1. O vacancy decorated with 2 H atoms close to the a-Al2O3/bixbyite-In2O3(001) interface, 2.4 Å deep in bixbyite-phase In2O3, relative to interface 1: DFT (r2SCAN) (remark: one site in one model; the passivant doesn't stay bonded at the defect; a nearby site is lower; a lower state of another sort isn't counted; its depth differs with its charge; not checked against measurements) passivation energy (negative if exothermic) referenced to molecular H2, for E_F at mid-gap in bixbyite In2O3 -1.51 eV